DFT results

| formula | system | method | remark | result |
|---|---|---|---|---|
| pristine (0001) facet of α-phase Al₂O₃ | Si atom (bonded to N and 3 C; one of 2 alike) of intact adsorbed SiMe3(NHSiMe3), adsorbate coverage of 0.73 per nm² | PBEsol ΔSCF on r2SCAN+rVV10 geometries | not checked against measurements | core-level Si 2p3/2 binding-energy shift (relative to Si bonded to N and 3 C in gaseous SiMe3(NHSiMe3)) 0.35 eV |
| α-cristobalite SiO2(101) with 4.9 single silanols per nm² | Si atom (in a molecule with no bond to the surface; bonded to N and 3 C) of intact adsorbed SiMe3(NEt2), coverage 0.61 per nm² | PBEsol ΔSCF on r2SCAN+rVV10 geometries | not checked against measurements | core-level Si 2p3/2 binding-energy shift (relative to Si bonded to N and 3 C in gaseous SiMe3(NEt2)) 0.15 eV |